compound & space group & method & result \\
\hline
RuS & P4/nmm & r2SCAN+rVV10 & DOS at E_F 0.29 per eV per atom \\
Sn2Au2Y & P21/m & r2SCAN & yttrium 4d occupation number per atom 2.1; band center ε_4d − E_F of occupied Y states -2.77 eV; gold 5d occupation number per atom 9.6; band center ε_5d − E_F of occupied Au states -5.07 eV; tin 5s occupation number per atom 1.6; band center ε_5s − E_F of occupied Sn states -7.33 eV \\
C6H15Cl3N3Sc & P21/m & r2SCAN+rVV10 & C46 1.5 GPa \\
TcNbO4 & I41md & r2SCAN & electron mass m* in the basal (ab) plane 2.1 mₑ; electron effective mass along c 7.1 mₑ \\
NiRe2O8·4H2O & P-1 & r2SCAN+U+rVV10 & electron density-of-states effective mass 3.6 mₑ; N_C (300 K) 1.7e+20 cm^-3; gap to the next-higher conduction band in the same spin channel 0.14 eV; exchange splitting between the conduction band minima of the two spin channels 0.16 eV; m_h 13 mₑ; hole density-of-states effective mass 10 mₑ \\
Mo10Si5P & I422 & r2SCAN & unscreened Drude plasma frequency ħω_p 3.47 eV; lowest bulk plasmon energy 22.40 eV; α_s (opaque sample) 38 %; VLT (10 nm film) 19 %; spectral width of the hyperbolic regime 0.00 eV; average imaginary part of the interband relative permittivity (800–2500 nm) 61 \\
VAgTe4 & C2/m & r2SCAN+rVV10 & partial DOS of Ag 4d states at E_F per eV and Ag atom 0.025; partial DOS of V 3d states at E_F per eV and V atom 0.33; partial DOS of Te 5s states at E_F per eV and Te atom 0.007; partial DOS of Te 5p states at E_F per eV and Te atom 0.20 \\
Y2CrPt4Ge3 & P-4m2 & r2SCAN & DOS at E_F 0.61 per eV per atom \\
CaCu2 & P6/mmm & r2SCAN & unscreened Drude plasma frequency ħω_p 6.14 eV; minimum unscreened ħω_p over polarizations 5.06 eV; lowest bulk plasmon energy 7.61 eV; plasmonic FOM (−Re ε/Im ε) at 633 nm 0.67; α_s (opaque sample) 33 %; VLT (10 nm film) 39 % \\
In3Se & R-3m & r2SCAN+rVV10 & unscreened Drude plasma frequency ħω_p 5.85 eV; minimum unscreened ħω_p over polarizations 5.77 eV; lowest bulk plasmon energy 12.66 eV; plasmonic FOM (−Re ε/Im ε) at 633 nm 0.36; α_s (opaque sample) 33 %; VLT (10 nm film) 16 % \\
Sr2Fe(CO3)F5 & P21/c & r2SCAN+U & theoretical energy gap 2.8 eV \\
Al2SeS2 & I41md & r2SCAN+rVV10 & ratio of bulk modulus to shear modulus 1.45; v_l 4.88 km s⁻¹; transverse acoustic velocity 2.92 km s⁻¹; average sound velocity 3.23 km s⁻¹; Debye temp. 333 K; κ_ph,min 0.72 W m⁻¹ K⁻¹ \\
Bi4Au5Pd & I4 & r2SCAN & mean Pd Bader volume 17.5 Å³; mean Au Bader volume 22.8 Å³; mean Bi Bader volume 24.4 Å³ \\
TaU3Tl2O12 & P-1 & HSE06 & magnitude of the largest U magnetic moment within atomic spheres 0.87 μB \\
Al5ZnTi4 & P4/m & r2SCAN & shear modulus G 84.9 GPa; tensile modulus 206 GPa; Poisson's ratio 0.21; crystallographic density D_x 4.13 g/cm3; inverse volume compressibility 118 GPa; elastic anisotropy index Aᵁ 0.48 \\
OsPrBa2O6 & Fm-3m & r2SCAN & spacing between the uppermost valence band and the next one of like spin 0.30 eV \\